DFT results

Compound & Symmetry & Theory & Result \\
\hline
rhombohedral intermetallic CoPt$_{2}$Cu & No. 166 & r²SCAN & quadrupole coupling size (Cu) 11.5 MHz; highest NQR line (Cu) 5.75 MHz \\
tetragonal intermetallic La$_{2}$Ir$_{4}$GaSn$_{3}$ & No. 115 & r²SCAN & quadrupole coupling size (Ga) 7.42 MHz; highest NQR line (Ga) 3.71 MHz \\
AlIn₂NaCl₆ & #164 & r2SCAN+rVV10 & quadrupole coupling size (In) 23.6 MHz; highest NQR line (In) 3.93 MHz; field gradient Vzz (Al) -0.015 ×10²¹ V/m²; field gradient's asymmetry (Al) 0.00; quadrupole coupling size (Al) 0.053 MHz; highest NQR line (Al) 0.016 MHz \\
monoclinic GaSbS$_{3}$ & No. 14 & r2SCAN+rVV10 & quadrupole coupling size (Sb) 321 MHz; highest NQR line (Sb) 92.7 MHz \\